Calculated properties

When Mo2Ta2CN in P2/m is calculated with r²SCAN, the formation energy is -0.52 eV per atom.
When ordered Cd0.25Hg0.25Zn0.5S in P3m1 (2 + 2 superlattice) is calculated with GGA-PBEsol, the formation energy is -0.59 eV per atom.
We ran MACE-MPA-0 (machine-learned potential) on VTiMoNbSi4 in Pmm2 (1 + 1 superlattice) and found that its formation energy is -0.31 eV per atom.
When Mg2SnGeO6 in Pm (2 + 2 superlattice) is calculated with GGA-PBEsol, the formation energy is -2.03 eV per atom.
We ran MACE-MPA-0+D3(BJ) (machine-learned potential) on Zr2SO in P-6m2 and found that its formation energy is -1.94 eV per atom.
We ran GGA-PBEsol on Al2LaBaSi2 in P6/mmm (2 + 2 superlattice) and found that its formation energy is -0.40 eV per atom.
We ran GGA-PBEsol on cubic perovskite HfSrO3 and found that its formation energy is -3.47 eV per atom. Experiment gives HfSrO3 (monoclinic) a formation enthalpy of -1827 kJ/mol, or -3.787 eV/atom.
When PbSnSSe in Pmn21 (4 + 4 superlattice) is calculated with DFT-LDA, the formation energy is -0.48 eV per atom.